We ran hybrid DFT (HSE06) on CeMg(PO4)2 (space group I-4m2, tetragonal) and found that its calculated band gap is 3.4 eV.
When the (11-28) surface of Ca3SbBO3 (space group P63/mmc) is calculated with r²SCAN+rVV10, the surface energy is 1.0 J/m2.
When α-SrAl2O4 is calculated with DFT (r2SCAN), the electronic permittivity is 2.75, the lowest optical vibration is 71 cm⁻¹, the highest vibration at Γ, with the longitudinal shift is 938 cm⁻¹ and the polar coupling factor 1/ε∞ − 1/ε0 is 0.250.
We ran r²SCAN+rVV10 on InGe2Te3 (space group Immm, orthorhombic) and found that its volume is 27 Å³/atom.
We ran DFT (PBEsol) on CaMgPd (space group Pnma, orthorhombic) and found that its phonon-limited resistivity at 300 K along the best direction, with spin-orbit coupling is 8.17 μΩ cm, its ratio of the highest to the lowest resistivity by direction, with spin-orbit coupling is 1.39, its phonon-limited resistivity at 77 K by Ziman's formula, with spin-orbit coupling is 1.58 μΩ cm, its rise of the phonon-limited resistivity with temperature at 300 K, with spin-orbit coupling is 0.360 % per K, its Drude lifetime of the electrons at 300 K, with spin-orbit coupling is 26.9 fs and its plasma energy in PBEsol, with spin-orbit coupling is 4.40 eV.
We ran DFT (r2SCAN) on MnRh4In3 (space group Im-3m, cubic) and found that its energy of formation is -0.5 eV/atom.
We ran Meep, on r²SCAN on Zr3Re2Ga (space group P-3m1) and found that its wire-grid extinction ratio at 365 nm is 43.2 dB and its wire-grid transmittance at 365 nm is 63 %.
When Ca3SnTe4(01-18) (space group R-3m, rhombohedral) is calculated with r²SCAN+rVV10, the surface energy is 0.4 J/m2.